Calculations on Mg3PtGa3Ge2 [P-62m] with DFT (r2SCAN) yield a ΔH_f of -0.4 eV/atom.
Calculations on ordered Hg0.5Mg0.25Zn0.25Se [Ama2, No. 40] with PET-MAD-S 1.6 (machine-learned potential) yield an incompressibility of 50 GPa.
With mBEEF, we obtain for Pb4GeS5 [I4, No. 79] an average electron effective mass of 0.27 m0.
With r2SCAN+D3(BJ), we obtain for PAt3 [R-3, No. 148] (remark: doubtful) an average electron effective mass of 0.49 m0.
Calculations on BiAgCuF8 [Cm, No. 8] (uniaxial [100] strain of -2.25%, laterally clamped) with hybrid DFT (HSE06) yield a magnetic moment per atom of 0.1 μ_B/atom.
With DFT (PBEsol), we obtain for CaTa3N [Cmcm, No. 63] a frequency of the lowest Γ-point optical mode (negative values denote imaginary frequencies) of 46.06 1/cm.
Calculations on CaB2F8 [P-3m1, No. 164] ((0001) biaxial strain, ε = -0.8%) with hybrid DFT (HSE06) yield a calculated minimum direct band gap of 10.41 eV.
Calculations on CH4Bi2O [P-421m, No. 113] (pressure: 3 GPa) with rVV10 yield a density of electronic states g(E) within roughly 0.4 eV on either side of the Fermi level of 0.190 states/eV per atom.